Relaxed structures from a DFT study of Pt on Ge's site at the 90° Shockley partial in Ge (Fd-3m)

They can include metastable forms and reference structures, such as a clean host or a free molecule. Learned potentials proposed many of the starting structures, and made any amorphous part.

The defect in the dipole's cell (Ge575Pt), relaxed in r2SCAN:
576
Lattice="19.6666 -19.7399 -0.006 21.9507 19.7399 -0.0039 0 0 16.0607" pbc="T T T"
Ge 17.188 -13.556 0.045
Ge 24.106 -13.554 0.042
Ge 19.499 -12.733 0.037
Ge 26.372 -12.681 0.033
Ge 12.457 -10.28 0.031
Ge 19.465 -10.271 -0.005
Ge 14.795 -9.445 -0.002
Ge 10.13 -6.041 0.049
Ge 32.089 3.526 0.047
Ge 32.082 6.047 0.034
Ge 34.412 6.956 0.042
Ge 27.419 9.441 0
Ge 22.746 10.281 -0.006
Ge 29.754 10.286 0.029
Ge 15.833 12.706 0.035
Ge 22.711 12.743 0.036
Ge 18.102 13.57 0.039
Ge 25.023 13.563 0.046
Ge 21.937 -16.854 0.098
Ge 17.293 -16.018 0.084
Ge 7.798 -6.948 0.053
Ge 10.118 -3.517 0.072
Ge 33.196 -3.021 0.086
Ge 5.274 -2.87 0.113
Ge 36.938 2.88 0.094
Ge 9.038 3.032 0.118
Ge 4.54 3.731 0.101
Ge 18 16.023 0.091
Ge 24.919 16.026 0.091
Ge 20.271 16.865 0.098
Ge 39.626 -0.413 0.183
Ge 2.582 0.423 0.198
Ge 37.271 0.419 0.24
Ge 4.937 -0.409 0.267
Ge 32.813 -0.634 0.423
Ge 9.484 0.653 0.55
Ge 30.529 -0.466 1.419
Ge 11.861 0.671 1.495
Ge 16.449 -0.411 1.768
Ge 18.812 0.415 1.834
Ge 29.772 -10.217 1.942
Ge 32.076 -7.065 1.936
Ge 20.666 -6.161 1.949
Ge 27.537 -6.147 1.933
Ge 20.779 -3.698 1.91
Ge 27.608 -3.693 1.902
Ge 13.728 -3.627 1.901
Ge 16.132 -2.86 1.897
Ge 23.116 -2.86 1.906
Ge 29.901 -2.881 1.924
Ge 23.464 -0.415 1.865
Ge 25.871 0.397 1.855
Ge 19.103 2.867 1.894
Ge 26.094 2.854 1.898
Ge 12.306 3.053 1.867
Ge 28.497 3.583 1.895
Ge 21.438 3.705 1.906
Ge 14.618 3.761 1.881
Ge 14.677 6.202 1.922
Ge 21.545 6.168 1.945
Ge 16.979 7.001 1.945
Ge 10.119 7.107 1.942
Ge 12.425 10.255 1.944
Ge 15.997 -12.744 2.046
Ge 22.958 -12.725 2.042
Ge 15.971 -10.27 2.01
Ge 22.921 -10.267 1.998
Ge 18.301 -9.452 1.997
Ge 11.29 -9.423 2.04
Ge 25.212 -9.418 1.988
Ge 18.335 -6.986 1.957
Ge 25.236 -6.968 1.951
Ge 11.303 -6.912 2.044
Ge 34.352 -6.234 2.042
Ge 13.662 -6.113 1.96
Ge 28.563 6.091 1.963
Ge 30.913 6.913 2.035
Ge 23.877 6.99 1.954
Ge 16.998 9.446 1.986
Ge 30.922 9.426 2.036
Ge 23.909 9.457 1.995
Ge 19.29 10.286 1.995
Ge 26.239 10.271 2.007
Ge 19.251 12.742 2.04
Ge 26.214 12.747 2.047
Ge 21.545 13.57 2.05
Ge 18.48 -16.846 2.103
Ge 20.772 -16.016 2.097
Ge 13.673 -13.586 2.059
Ge 20.665 -13.558 2.051
Ge 6.587 -6.147 2.066
Ge 34.29 -3.802 2.104
Ge 6.506 -3.671 2.107
Ge 36.518 -2.885 2.106
Ge 8.825 -2.767 2.119
Ge 33.386 2.777 2.092
Ge 5.687 2.897 2.119
Ge 35.703 3.679 2.084
Ge 7.908 3.828 2.114
Ge 7.848 6.261 2.051
Ge 21.436 16.027 2.097
Ge 23.728 16.856 2.106
Ge 1.468 -0.419 2.199
Ge 40.736 0.429 2.187
Ge 36.166 -0.434 2.276
Ge 6.048 0.444 2.299
Ge 33.782 0.333 2.423
Ge 8.429 -0.324 2.487
Pt 29.288 0.209 3.399
Ge 12.929 -0.308 3.577
Ge 19.933 -0.42 3.845
Ge 15.327 0.429 3.75
Ge 29.698 2.594 3.841
Ge 28.622 -7.016 3.939
Ge 30.93 -6.301 3.932
Ge 30.924 -3.892 3.908
Ge 17.28 -3.696 3.911
Ge 24.205 -3.704 3.92
Ge 19.642 -2.873 3.911
Ge 26.51 -2.867 3.907
Ge 12.558 -2.759 3.9
Ge 26.993 -0.439 3.9
Ge 22.291 0.422 3.851
Ge 15.67 2.876 3.879
Ge 22.574 2.878 3.907
Ge 17.989 3.698 3.904
Ge 24.938 3.694 3.908
Ge 11.256 3.937 3.9
Ge 18.092 6.157 3.946
Ge 11.26 6.339 3.937
Ge 13.574 7.045 3.933
Ge 26.37 -12.686 4.047
Ge 12.456 -10.283 4.046
Ge 19.46 -10.277 4.01
Ge 26.336 -10.251 3.999
Ge 21.77 -9.45 4.001
Ge 14.795 -9.447 4.013
Ge 28.625 -9.438 3.952
Ge 14.824 -6.962 3.972
Ge 21.798 -6.992 3.962
Ge 17.177 -6.163 3.959
Ge 24.106 -6.157 3.956
Ge 25.033 6.161 3.954
Ge 20.403 6.994 3.956
Ge 27.389 6.954 3.962
Ge 27.418 9.445 4.008
Ge 13.574 9.467 3.951
Ge 20.434 9.455 3.997
Ge 15.866 10.271 3.997
Ge 22.746 10.28 4.007
Ge 29.755 10.285 4.042
Ge 15.832 12.705 4.046
Ge 21.936 -16.855 4.113
Ge 17.286 -16.02 4.101
Ge 17.184 -13.559 4.06
Ge 24.104 -13.557 4.057
Ge 19.495 -12.738 4.052
Ge 7.799 -6.948 4.068
Ge 10.13 -6.042 4.064
Ge 10.118 -3.518 4.087
Ge 33.142 -2.993 4.116
Ge 5.274 -2.87 4.128
Ge 36.928 2.88 4.111
Ge 9.038 3.032 4.133
Ge 32.086 3.511 4.06
Ge 4.539 3.729 4.116
Ge 32.082 6.04 4.052
Ge 34.411 6.952 4.058
Ge 22.711 12.743 4.05
Ge 18.101 13.569 4.053
Ge 25.023 13.563 4.059
Ge 18.001 16.022 4.106
Ge 24.919 16.026 4.105
Ge 20.271 16.865 4.112
Ge 39.621 -0.414 4.201
Ge 2.582 0.423 4.213
Ge 4.938 -0.409 4.282
Ge 37.263 0.42 4.263
Ge 32.627 -0.606 4.473
Ge 9.486 0.653 4.565
Ge 30.194 -0.6 5.455
Ge 11.863 0.671 5.51
Ge 16.448 -0.41 5.784
Ge 18.811 0.414 5.848
Ge 25.712 0.402 5.811
Ge 28.506 3.569 5.846
Ge 32.08 -7.077 5.945
Ge 27.568 -3.764 5.906
Ge 20.764 -3.704 5.927
Ge 13.727 -3.627 5.916
Ge 29.866 -3.017 5.895
Ge 16.13 -2.861 5.912
Ge 23.093 -2.866 5.919
Ge 23.367 -0.414 5.87
Ge 26.085 2.847 5.906
Ge 19.101 2.867 5.907
Ge 12.307 3.053 5.882
Ge 21.435 3.705 5.916
Ge 14.619 3.761 5.895
Ge 28.556 6.079 5.948
Ge 14.677 6.202 5.936
Ge 15.969 -10.273 6.026
Ge 22.913 -10.279 6.014
Ge 29.772 -10.219 5.956
Ge 18.298 -9.455 6.013
Ge 25.203 -9.438 6.005
Ge 18.329 -6.99 5.972
Ge 25.219 -6.996 5.967
Ge 20.658 -6.165 5.965
Ge 27.519 -6.199 5.951
Ge 34.35 -6.232 6.048
Ge 13.661 -6.114 5.975
Ge 21.544 6.168 5.958
Ge 30.905 6.908 6.043
Ge 16.979 7.001 5.959
Ge 23.876 6.991 5.965
Ge 10.119 7.105 5.956
Ge 16.998 9.446 5.999
Ge 30.919 9.423 6.05
Ge 23.908 9.457 6.008
Ge 12.427 10.246 5.957
Ge 19.29 10.285 6.009
Ge 26.238 10.272 6.018
Ge 18.478 -16.849 6.117
Ge 20.77 -16.02 6.112
Ge 13.669 -13.587 6.076
Ge 20.661 -13.563 6.066
Ge 15.994 -12.746 6.062
Ge 22.954 -12.734 6.058
Ge 11.288 -9.426 6.055
Ge 11.302 -6.914 6.059
Ge 6.587 -6.148 6.08
Ge 34.286 -3.798 6.105
Ge 6.507 -3.671 6.121
Ge 36.514 -2.886 6.115
Ge 8.825 -2.768 6.134
Ge 33.373 2.785 6.108
Ge 5.688 2.897 6.135
Ge 35.697 3.678 6.107
Ge 7.909 3.827 6.129
Ge 7.849 6.26 6.066
Ge 19.251 12.741 6.054
Ge 26.214 12.748 6.06
Ge 21.545 13.569 6.063
Ge 21.437 16.026 6.11
Ge 23.728 16.856 6.12
Ge 1.469 -0.42 6.213
Ge 40.736 0.427 6.2
Ge 36.117 -0.44 6.273
Ge 6.05 0.444 6.313
Ge 33.71 0.33 6.437
Ge 8.43 -0.324 6.501
Ge 12.928 -0.308 7.593
Ge 29.212 0.327 7.595
Ge 26.829 -0.417 7.797
Ge 15.327 0.431 7.767
Ge 30.94 -6.316 7.943
Ge 30.941 -3.912 7.914
Ge 17.276 -3.697 7.928
Ge 24.208 -3.693 7.929
Ge 19.634 -2.874 7.93
Ge 26.523 -2.868 7.906
Ge 12.557 -2.759 7.916
Ge 19.913 -0.419 7.871
Ge 22.26 0.427 7.877
Ge 29.632 2.771 7.894
Ge 15.668 2.879 7.896
Ge 22.566 2.88 7.921
Ge 17.989 3.698 7.919
Ge 24.93 3.7 7.914
Ge 11.257 3.936 7.915
Ge 13.575 7.043 7.949
Ge 19.46 -10.276 8.026
Ge 26.337 -10.256 8.016
Ge 14.792 -9.449 8.028
Ge 21.77 -9.448 8.016
Ge 28.628 -9.446 7.971
Ge 14.822 -6.964 7.988
Ge 21.799 -6.989 7.977
Ge 28.628 -7.029 7.957
Ge 17.174 -6.164 7.975
Ge 24.108 -6.15 7.969
Ge 18.091 6.157 7.961
Ge 25.031 6.166 7.967
Ge 11.26 6.338 7.952
Ge 27.389 6.95 7.964
Ge 20.403 6.993 7.97
Ge 27.417 9.442 8.015
Ge 13.576 9.463 7.967
Ge 20.433 9.454 8.011
Ge 15.867 10.271 8.009
Ge 22.745 10.28 8.021
Ge 21.936 -16.856 8.127
Ge 17.288 -16.021 8.116
Ge 17.184 -13.56 8.075
Ge 24.104 -13.559 8.072
Ge 19.495 -12.738 8.067
Ge 26.371 -12.689 8.064
Ge 12.454 -10.284 8.062
Ge 7.798 -6.948 8.082
Ge 10.13 -6.042 8.079
Ge 10.118 -3.518 8.102
Ge 33.164 -3.014 8.134
Ge 5.275 -2.87 8.142
Ge 36.931 2.878 8.124
Ge 9.039 3.031 8.149
Ge 32.079 3.521 8.082
Ge 4.539 3.728 8.131
Ge 32.074 6.045 8.068
Ge 34.406 6.951 8.074
Ge 29.753 10.285 8.056
Ge 15.831 12.707 8.055
Ge 22.711 12.742 8.064
Ge 18.1 13.57 8.067
Ge 25.023 13.563 8.073
Ge 17.999 16.023 8.119
Ge 24.92 16.025 8.118
Ge 20.27 16.864 8.124
Ge 39.608 -0.415 8.205
Ge 2.586 0.422 8.225
Ge 4.94 -0.409 8.295
Ge 37.242 0.415 8.258
Ge 32.706 -0.635 8.543
Ge 9.487 0.652 8.581
Ge 30.335 -0.661 9.486
Ge 11.864 0.671 9.527
Ge 16.442 -0.41 9.804
Ge 25.738 0.426 9.831
Ge 20.77 -3.7 9.941
Ge 27.582 -3.744 9.917
Ge 13.727 -3.627 9.933
Ge 29.894 -3.035 9.899
Ge 16.129 -2.86 9.929
Ge 23.101 -2.858 9.933
Ge 23.384 -0.405 9.876
Ge 18.801 0.417 9.872
Ge 19.099 2.868 9.924
Ge 26.07 2.874 9.923
Ge 12.306 3.054 9.899
Ge 28.472 3.645 9.913
Ge 21.433 3.708 9.933
Ge 14.619 3.763 9.914
Ge 15.97 -10.271 10.04
Ge 22.916 -10.276 10.029
Ge 29.775 -10.224 9.975
Ge 18.299 -9.453 10.028
Ge 25.206 -9.433 10.018
Ge 32.085 -7.08 9.964
Ge 18.331 -6.988 9.987
Ge 25.226 -6.988 9.979
Ge 20.661 -6.162 9.98
Ge 27.526 -6.183 9.958
Ge 13.661 -6.113 9.991
Ge 28.543 6.126 9.979
Ge 14.675 6.206 9.956
Ge 21.543 6.17 9.974
Ge 16.979 7 9.974
Ge 23.874 6.994 9.98
Ge 10.12 7.102 9.973
Ge 16.998 9.445 10.012
Ge 23.907 9.459 10.023
Ge 12.429 10.244 9.975
Ge 19.29 10.284 10.025
Ge 26.238 10.272 10.03
Ge 18.481 -16.848 10.13
Ge 20.771 -16.018 10.126
Ge 13.671 -13.585 10.09
Ge 20.663 -13.561 10.081
Ge 15.996 -12.744 10.077
Ge 22.955 -12.731 10.073
Ge 11.288 -9.422 10.071
Ge 11.302 -6.911 10.075
Ge 34.359 -6.243 10.066
Ge 6.586 -6.147 10.096
Ge 34.3 -3.813 10.125
Ge 6.506 -3.671 10.136
Ge 36.522 -2.884 10.132
Ge 8.825 -2.768 10.15
Ge 33.383 2.781 10.125
Ge 5.687 2.896 10.15
Ge 35.703 3.681 10.118
Ge 7.909 3.826 10.145
Ge 7.849 6.257 10.083
Ge 30.904 6.92 10.062
Ge 30.919 9.43 10.066
Ge 19.251 12.74 10.068
Ge 26.213 12.747 10.073
Ge 21.545 13.568 10.078
Ge 21.437 16.025 10.123
Ge 23.729 16.853 10.134
Ge 1.469 -0.422 10.221
Ge 40.737 0.427 10.202
Ge 36.156 -0.432 10.302
Ge 6.048 0.443 10.329
Ge 8.429 -0.324 10.517
Ge 33.775 0.338 10.473
Ge 12.93 -0.308 11.612
Ge 29.272 0.332 11.562
Ge 26.879 -0.413 11.797
Ge 15.329 0.43 11.788
Ge 30.956 -3.915 11.928
Ge 17.281 -3.695 11.943
Ge 24.219 -3.685 11.942
Ge 19.641 -2.872 11.945
Ge 26.537 -2.859 11.917
Ge 12.558 -2.758 11.932
Ge 19.927 -0.417 11.885
Ge 22.28 0.429 11.893
Ge 29.649 2.777 11.903
Ge 15.67 2.877 11.912
Ge 22.564 2.883 11.939
Ge 17.99 3.699 11.937
Ge 24.923 3.708 11.938
Ge 11.257 3.936 11.932
Ge 19.464 -10.272 12.041
Ge 26.338 -10.253 12.03
Ge 14.794 -9.446 12.044
Ge 21.774 -9.444 12.031
Ge 28.627 -9.44 11.983
Ge 14.824 -6.962 12.003
Ge 21.805 -6.984 11.991
Ge 28.629 -7.021 11.969
Ge 30.943 -6.315 11.962
Ge 17.177 -6.162 11.99
Ge 24.115 -6.144 11.981
Ge 18.092 6.159 11.978
Ge 25.028 6.174 11.985
Ge 11.26 6.339 11.97
Ge 20.405 6.993 11.989
Ge 27.379 6.978 11.991
Ge 13.572 7.051 11.97
Ge 13.572 9.475 11.993
Ge 20.434 9.454 12.028
Ge 27.413 9.459 12.037
Ge 15.869 10.265 12.026
Ge 22.746 10.279 12.038
Ge 21.936 -16.856 12.142
Ge 17.293 -16.016 12.13
Ge 17.188 -13.555 12.09
Ge 24.104 -13.558 12.087
Ge 19.499 -12.734 12.082
Ge 26.371 -12.687 12.078
Ge 12.456 -10.28 12.077
Ge 7.799 -6.945 12.098
Ge 10.13 -6.04 12.095
Ge 10.118 -3.516 12.119
Ge 33.178 -3.017 12.144
Ge 36.939 2.882 12.138
Ge 32.091 3.53 12.095
Ge 4.539 3.729 12.146
Ge 32.078 6.052 12.082
Ge 34.411 6.955 12.088
Ge 29.753 10.291 12.073
Ge 15.837 12.696 12.072
Ge 22.71 12.741 12.081
Ge 18.104 13.568 12.083
Ge 25.024 13.559 12.09
Ge 18.006 16.021 12.133
Ge 24.919 16.023 12.135
Ge 20.276 16.864 12.139
Ge 5.274 -2.871 12.158
Ge 39.637 -0.413 12.219
Ge 2.579 0.421 12.239
Ge 9.038 3.032 12.165
Ge 4.935 -0.41 12.311
Ge 37.291 0.424 12.272
Ge 32.73 -0.636 12.546
Ge 9.484 0.653 12.597
Ge 30.355 -0.643 13.474
Ge 11.86 0.671 13.542
Ge 16.455 -0.411 13.821
Ge 25.781 0.426 13.843
Ge 27.593 -3.734 13.932
Ge 13.729 -3.626 13.948
Ge 29.904 -3.012 13.904
Ge 16.133 -2.86 13.944
Ge 23.114 -2.854 13.948
Ge 23.416 -0.403 13.89
Ge 18.821 0.415 13.891
Ge 19.102 2.868 13.942
Ge 26.08 2.876 13.935
Ge 12.307 3.052 13.914
Ge 28.478 3.651 13.917
Ge 14.619 3.762 13.927
Ge 22.918 -10.272 14.044
Ge 29.772 -10.215 13.991
Ge 18.302 -9.45 14.043
Ge 25.208 -9.427 14.032
Ge 32.075 -7.051 13.998
Ge 18.336 -6.984 14.002
Ge 25.23 -6.982 13.994
Ge 20.666 -6.158 13.994
Ge 27.53 -6.174 13.971
Ge 13.663 -6.111 14.006
Ge 20.78 -3.696 13.955
Ge 21.436 3.705 13.955
Ge 28.546 6.129 13.988
Ge 14.677 6.203 13.97
Ge 21.545 6.167 13.993
Ge 16.979 7.002 13.992
Ge 23.877 6.99 14.003
Ge 10.119 7.109 13.989
Ge 16.998 9.447 14.032
Ge 23.908 9.457 14.043
Ge 12.422 10.265 14.002
Ge 19.291 10.285 14.041
Ge 18.483 -16.847 14.147
Ge 20.773 -16.017 14.141
Ge 13.676 -13.58 14.105
Ge 20.664 -13.559 14.096
Ge 16 -12.74 14.091
Ge 22.957 -12.728 14.088
Ge 15.974 -10.267 14.055
Ge 11.289 -9.42 14.086
Ge 11.304 -6.91 14.09
Ge 34.363 -6.25 14.079
Ge 6.586 -6.147 14.112
Ge 34.309 -3.826 14.133
Ge 36.527 -2.886 14.143
Ge 33.393 2.789 14.137
Ge 35.71 3.687 14.133
Ge 7.849 6.261 14.098
Ge 30.907 6.922 14.078
Ge 30.921 9.431 14.081
Ge 26.239 10.27 14.056
Ge 19.251 12.741 14.085
Ge 26.213 12.747 14.095
Ge 21.545 13.569 14.095
Ge 21.436 16.027 14.141
Ge 6.505 -3.671 14.153
Ge 8.824 -2.767 14.165
Ge 1.471 -0.42 14.243
Ge 40.74 0.428 14.228
Ge 5.687 2.897 14.165
Ge 7.908 3.829 14.16
Ge 23.729 16.854 14.152
Ge 36.194 -0.429 14.296
Ge 6.046 0.444 14.343
Ge 33.836 0.352 14.446
Ge 8.427 -0.324 14.532
Ge 12.928 -0.308 15.624
Ge 29.318 0.334 15.554
Ge 26.92 -0.408 15.824
Ge 15.326 0.43 15.798
Ge 26.55 -2.85 15.935
Ge 12.557 -2.759 15.946
Ge 19.953 -0.419 15.906
Ge 22.322 0.422 15.92
Ge 29.648 2.783 15.903
Ge 15.669 2.877 15.926
Ge 11.256 3.937 15.946
Ge 26.34 -10.245 16.046
Ge 21.776 -9.442 16.046
Ge 28.629 -9.428 16.001
Ge 14.826 -6.961 16.018
Ge 21.808 -6.981 16.007
Ge 28.628 -7.004 15.988
Ge 30.927 -6.256 15.999
Ge 17.18 -6.161 16.004
Ge 24.119 -6.139 15.997
Ge 30.937 -3.831 15.972
Ge 17.284 -3.695 15.958
Ge 24.23 -3.68 15.959
Ge 19.647 -2.871 15.959
Ge 22.576 2.878 15.957
Ge 17.989 3.699 15.952
Ge 24.937 3.692 15.961
Ge 18.092 6.158 15.993
Ge 25.036 6.16 16.005
Ge 11.26 6.339 15.983
Ge 27.392 6.949 16.017
Ge 13.573 7.047 15.981
Ge 20.403 6.994 16.004
Ge 13.574 9.468 16.002
Ge 20.434 9.455 16.044
Ge 15.867 10.272 16.045
